Calculated properties

FeCo6Al5 [Cmmm], (010) surface; RPBE; electron work function 4.62 eV
B11 AuTi; DFT-r2SCAN; shear modulus μ 69 GPa; Young modulus 180 GPa